1. monoclinic gallium oxide (Ga$_{2}$O$_{3}$) in C2/m, β-gallia-type structure, axes b < c < a, β = 104°, in uniaxial strain normal to (001), lateral lattice held: RPBE (remark: not checked against measurements; in r2SCAN an instability sets in before the peak) ideal strength with lateral strains fixed at zero (first peak in true stress) 21.1 GPa, engineering strain corresponding to the ideal tensile strength 9.8 %
2. cubic cobalt disilicide (CoSi$_{2}$) in Fm$\bar{3}$m, fluorite-type structure, in uniaxial strain normal to (111), lateral lattice held: DFT-PBEsol (remark: not checked against measurements; in r2SCAN an instability sets in before the peak) ideal strength with lateral strains fixed at zero (first peak in true stress) 33.4 GPa, engineering strain corresponding to the ideal tensile strength 24 %
3. cubic titanium nitride (TiN) in Fm$\bar{3}$m, in uniaxial strain normal to (110), lateral lattice held: DFT-PBEsol (remark: not checked against measurements; in r2SCAN an instability sets in before the peak) ideal strength with lateral strains fixed at zero (first peak in true stress) 60.2 GPa, engineering strain corresponding to the ideal tensile strength 30 %
4. cubic rhodium (Rh) in Fm$\bar{3}$m, in uniaxial strain normal to (111), lateral lattice held: DFT-r2SCAN (remark: not checked against measurements; run without spin, though a magnetic state lies lower at the highest stress; in r2SCAN an instability sets in before the peak) ideal strength with lateral strains fixed at zero (first peak in true stress) 41.3 GPa, engineering strain corresponding to the ideal tensile strength 21 %, theoretical strength as a fraction of the constrained modulus 0.076